DFT results

r²SCAN with spin-orbit coupling predicts that tetragonal ordered InAs₀.₂₅P₀.₇₅ in No. 121 has a r2SCAN VBM valley splitting of 0.000 meV.
r²SCAN with spin-orbit coupling gives tetragonal In₂GeS in No. 122 a r2SCAN VBM valley splitting of 0.000 meV.